polycrystalline L12 Al3Sc interconnect line with a 1 nm nonconducting liner, aspect ratio 2, 295 K, diffuse walls, grain length = line width by r2SCAN + a Boltzmann-Landauer line model (remark: not checked against measurements; some of the line model's inputs missed their lab checks; the grain boundaries' resistance may depend on the cell) -> interconnect line resistance per unit length, trench width 8 nm 5740 Ω/μm, interconnect line resistance per unit length, trench width 10 nm 2670 Ω/μm, interconnect line resistance per unit length, trench width 15 nm 727 Ω/μm, interconnect line resistance per unit length, trench width 20 nm 307 Ω/μm, interconnect line resistance per unit length, trench width 50 nm 24.9 Ω/μm, interconnect line resistance per unit length, trench width 12 nm 1470 Ω/μm
a polycrystalline fcc Rh interconnect line with a 1 nm nonconducting liner, trench twice as deep as wide, 295 K, diffuse walls, grain length a third of the conductor's width by r2SCAN + a Boltzmann-Landauer line model (remark: not checked against measurements; some of the line model's inputs missed their lab checks; the functionals differ widely on the bulk resistivity) -> interconnect line resistance per unit length, trench width 12 nm 835 Ω/μm
polycrystalline CsCl-prototype RuAl wire with a 0.5-nm nonconductive liner, aspect ratio 2, 295 K, diffuse walls, grain length = line width by r2SCAN + a Boltzmann-Landauer line model (remark: not checked against measurements; some of the line model's inputs missed their lab checks; the grain boundaries' resistance may not be converged; a grain boundary is taken without spin, though a magnetic state lies lower; another form of a grain boundary would change it) -> interconnect line resistance per unit length, trench width 8 nm 3110 Ω/μm, interconnect line resistance per unit length, trench width 10 nm 1580 Ω/μm, interconnect line resistance per unit length, trench width 15 nm 489 Ω/μm, interconnect line resistance per unit length, trench width 20 nm 221 Ω/μm, interconnect line resistance per unit length, trench width 50 nm 21.5 Ω/μm
a polycrystalline bcc W interconnect line with a 1 nm nonconducting liner, trench twice as deep as wide, 295 K, diffuse walls, grains as long as the conductor is wide by PBEsol + SOC + a Boltzmann-Landauer line model (remark: not checked against measurements; some of the line model's inputs missed their lab checks) -> interconnect line resistance per unit length, trench width 8 nm 4840 Ω/μm, interconnect line resistance per unit length, trench width 10 nm 2250 Ω/μm, interconnect line resistance per unit length, trench width 15 nm 612 Ω/μm, interconnect line resistance per unit length, trench width 20 nm 258 Ω/μm, interconnect line resistance per unit length, trench width 50 nm 20.9 Ω/μm, interconnect line resistance per unit length, trench width 12 nm 1230 Ω/μm
polycrystalline CsCl-prototype IrAl wire with a 1-nm nonconductive liner, aspect ratio 2, 295 K, diffuse walls, grain length = line width by r2SCAN + a Boltzmann-Landauer line model (remark: not checked against measurements; some of the line model's inputs missed their lab checks; the functionals differ widely on the bulk resistivity; the grain boundaries' resistance may not be converged) -> interconnect line resistance per unit length, trench width 8 nm 19200 Ω/μm, interconnect line resistance per unit length, trench width 10 nm 8650 Ω/μm, interconnect line resistance per unit length, trench width 15 nm 2210 Ω/μm, interconnect line resistance per unit length, trench width 20 nm 879 Ω/μm, interconnect line resistance per unit length, trench width 50 nm 54.1 Ω/μm, interconnect line resistance per unit length, trench width 12 nm 4630 Ω/μm
polycrystalline bcc Mo interconnect line with a 2 nm nonconducting liner, aspect ratio 2, 295 K, diffuse walls, grain length = line width by PBEsol + a Boltzmann-Landauer line model (remark: not checked against measurements; some of the line model's inputs missed their lab checks; the grain boundaries' resistance may not be converged) -> interconnect line resistance per unit length, trench width 10 nm 2450 Ω/μm, interconnect line resistance per unit length, trench width 15 nm 550 Ω/μm, interconnect line resistance per unit length, trench width 20 nm 219 Ω/μm, interconnect line resistance per unit length, trench width 50 nm 17.7 Ω/μm
polycrystalline C54 TiSi2 interconnect line with a 1 nm nonconducting liner, trench twice as deep as wide, 295 K, diffuse walls, grain length three times the conductor's width by r2SCAN + a Boltzmann-Landauer line model (remark: not checked against measurements; some of the line model's inputs missed their lab checks) -> interconnect line resistance per unit length, trench width 12 nm 1160 Ω/μm
polycrystalline θ-CuAl2 interconnect line with a 1 nm nonconducting liner, trench twice as deep as wide, 295 K, diffuse walls, no grain boundaries by LAK + a Boltzmann-Landauer line model (remark: not checked against measurements; some of the line model's inputs missed their lab checks) -> interconnect line resistance per unit length, trench width 12 nm 497 Ω/μm
polycrystalline CsCl-type RhAl interconnect line with no liner, aspect ratio 2, 295 K, diffuse walls, grain length = line width by PBEsol + a Boltzmann-Landauer line model (remark: not checked against measurements; some of the line model's inputs missed their lab checks; the grain boundaries' resistance may not be converged) -> interconnect line resistance per unit length, trench width 8 nm 5540 Ω/μm, interconnect line resistance per unit length, trench width 10 nm 2890 Ω/μm, interconnect line resistance per unit length, trench width 15 nm 893 Ω/μm, interconnect line resistance per unit length, trench width 20 nm 392 Ω/μm, interconnect line resistance per unit length, trench width 50 nm 30.4 Ω/μm